Simulation summary

CaThSc<sub>2</sub>Si<sub>2</sub> (space group P4/nmm, no. 129)
functional: GGA-PBEsol
mean surface energy of the equilibrium morphology: 0.92 J/m2
proportion of the equilibrium particle surface occupied by the dominant facet type: 48 %
flatness of the equilibrium crystal shape: 2.1
elongation of the Wulff shape: 1
Wulff crystal sphericity: 0.84
E<sub>form</sub> (5 nm NP): -0.386 eV atom⁻¹

SiS<sub>2</sub> (space group I2<sub>1</sub>2<sub>1</sub>2<sub>1</sub>, no. 24)
functional: r2SCAN meta-GGA
mean surface energy of the equilibrium morphology: 0.53 J/m2
proportion of the equilibrium particle surface occupied by the dominant facet type: 41 %
flatness of the equilibrium crystal shape: 1.68
elongation of the Wulff shape: 1.12
E<sub>form</sub> (5 nm NP): -0.602 eV atom⁻¹

KErS<sub>2</sub> (space group R-3m, no. 166)
functional: r2SCAN meta-GGA
mean surface energy of the equilibrium morphology: 0.46 J/m2
proportion of the equilibrium particle surface occupied by the dominant facet type: 87 %
flatness of the equilibrium crystal shape: 1
elongation of the Wulff shape: 1.01
Wulff crystal sphericity: 0.83
E<sub>form</sub> (5 nm NP): -2.085 eV atom⁻¹

ThNCl (space group P4/nmm, no. 129), face: (0 0 1)
functional: r2SCAN meta-GGA
mean surface energy of the equilibrium morphology: 0.51 J/m2
proportion of the equilibrium particle surface occupied by the dominant facet type: 64 %
flatness of the equilibrium crystal shape: 4.06
elongation of the Wulff shape: 1
Wulff crystal sphericity: 0.68
E<sub>form</sub> (5 nm NP): -2.333 eV atom⁻¹

KCuZrS<sub>3</sub> (space group Cmcm, no. 63)
functional: r2SCAN meta-GGA
mean surface energy of the equilibrium morphology: 0.45 J/m2
proportion of the equilibrium particle surface occupied by the dominant facet type: 47 %
flatness of the equilibrium crystal shape: 1.2
elongation of the Wulff shape: 1.12
Wulff crystal sphericity: 0.89
E<sub>form</sub> (5 nm NP): -1.411 eV atom⁻¹

InTaS<sub>2</sub> (space group P-6m2, no. 187)
functional: r2SCAN meta-GGA
mean surface energy of the equilibrium morphology: 0.53 J/m2
proportion of the equilibrium particle surface occupied by the dominant facet type: 52 %
flatness of the equilibrium crystal shape: 2.56
elongation of the Wulff shape: 1
Wulff crystal sphericity: 0.80
E<sub>form</sub> (5 nm NP): -0.906 eV atom⁻¹

La<sub>2</sub>Os<sub>2</sub>I (space group P-6m2, no. 187), face: (0 0 1)
functional: r2SCAN meta-GGA
mean surface energy of the equilibrium morphology: 0.66 J/m2
proportion of the equilibrium particle surface occupied by the dominant facet type: 43 %
flatness of the equilibrium crystal shape: 2.6
elongation of the Wulff shape: 1
Wulff crystal sphericity: 0.81
E<sub>form</sub> (5 nm NP): -0.526 eV atom⁻¹

RbNdTi<sub>2</sub>O<sub>6</sub> (space group P4/mmm, no. 123)
functional: r2SCAN meta-GGA
mean surface energy of the equilibrium morphology: 0.52 J/m2
proportion of the equilibrium particle surface occupied by the dominant facet type: 41 %
flatness of the equilibrium crystal shape: 2.35
elongation of the Wulff shape: 1
Wulff crystal sphericity: 0.81
E<sub>form</sub> (5 nm NP): -3.181 eV atom⁻¹

K<sub>2</sub>Si<sub>4</sub>O<sub>9</sub> (space group P-3, no. 147)
functional: r2SCAN meta-GGA
mean surface energy of the equilibrium morphology: 0.53 J/m2
proportion of the equilibrium particle surface occupied by the dominant facet type: 65 %
flatness of the equilibrium crystal shape: 3.83
elongation of the Wulff shape: 1
Wulff crystal sphericity: 0.66
E<sub>form</sub> (5 nm NP): -2.746 eV atom⁻¹

Gd<sub>2</sub>ZrC<sub>2</sub>Cl (space group P-3m1, no. 164)
functional: r2SCAN meta-GGA
mean surface energy of the equilibrium morphology: 0.86 J/m2
flatness of the equilibrium crystal shape: 2.01
elongation of the Wulff shape: 1
E<sub>form</sub> (5 nm NP): -1.006 eV atom⁻¹

TaAlB<sub>4</sub> (space group P6/mmm, no. 191)
functional: r2SCAN meta-GGA
mean surface energy of the equilibrium morphology: 1.98 J/m2
flatness of the equilibrium crystal shape: 1.83
elongation of the Wulff shape: 1
Wulff crystal sphericity: 0.88
E<sub>form</sub> (5 nm NP): -0.233 eV atom⁻¹

KSbO<sub>3</sub> (space group R-3, no. 148)
functional: r2SCAN meta-GGA
mean surface energy of the equilibrium morphology: 0.49 J/m2
proportion of the equilibrium particle surface occupied by the dominant facet type: 51 %
flatness of the equilibrium crystal shape: 2.43
elongation of the Wulff shape: 1
Wulff crystal sphericity: 0.81
E<sub>form</sub> (5 nm NP): -1.711 eV atom⁻¹

KNbO<sub>2</sub> (space group P6<sub>3</sub>/mmc, no. 194)
functional: r2SCAN meta-GGA
mean surface energy of the equilibrium morphology: 0.82 J/m2
proportion of the equilibrium particle surface occupied by the dominant facet type: 48 %
flatness of the equilibrium crystal shape: 1.96
elongation of the Wulff shape: 1
E<sub>form</sub> (5 nm NP): -2.232 eV atom⁻¹

AcOSe (space group Cmce)
functional: r2SCAN meta-GGA
mean surface energy of the equilibrium morphology: 0.62 J/m2
flatness of the equilibrium crystal shape: 1.4
elongation of the Wulff shape: 1.01
Wulff crystal sphericity: 0.90
E<sub>form</sub> (5 nm NP): -2.708 eV atom⁻¹

BaZnF<sub>4</sub> (space group Cmc2<sub>1</sub>, no. 36)
functional: r2SCAN meta-GGA
mean surface energy of the equilibrium morphology: 0.51 J/m2
proportion of the equilibrium particle surface occupied by the dominant facet type: 43 %
flatness of the equilibrium crystal shape: 1.43
elongation of the Wulff shape: 1.33
E<sub>form</sub> (5 nm NP): -3.342 eV atom⁻¹

SrThSb (space group I4/mmm, no. 139), face: (0 0 1)
functional: r²SCAN+rVV10
mean surface energy of the equilibrium morphology: 0.78 J/m2
proportion of the equilibrium particle surface occupied by the dominant facet type: 43 %
flatness of the equilibrium crystal shape: 1.78
elongation of the Wulff shape: 1
Wulff crystal sphericity: 0.86
E<sub>form</sub> (5 nm NP): -0.674 eV atom⁻¹

TmCuO<sub>2</sub> (space group P6<sub>3</sub>/mmc, no. 194)
functional: r2SCAN meta-GGA
mean surface energy of the equilibrium morphology: 1.13 J/m2
proportion of the equilibrium particle surface occupied by the dominant facet type: 56 %
flatness of the equilibrium crystal shape: 1
elongation of the Wulff shape: 1.69
Wulff crystal sphericity: 0.89
E<sub>form</sub> (5 nm NP): -2.539 eV atom⁻¹

UAsSe (space group P4/nmm, no. 129)
functional: r2SCAN meta-GGA
mean surface energy of the equilibrium morphology: 0.63 J/m2
proportion of the equilibrium particle surface occupied by the dominant facet type: 43 %
flatness of the equilibrium crystal shape: 1.88
elongation of the Wulff shape: 1
Wulff crystal sphericity: 0.86
E<sub>form</sub> (5 nm NP): -1.209 eV atom⁻¹

ThTeS (space group Pnma, no. 62), face: (2 1 0)
functional: r²SCAN+rVV10
mean surface energy of the equilibrium morphology: 0.83 J/m2
flatness of the equilibrium crystal shape: 1.01
elongation of the Wulff shape: 1.11
E<sub>form</sub> (5 nm NP): -1.800 eV atom⁻¹
relative area of the {210} form in the equilibrium morphology: 8 %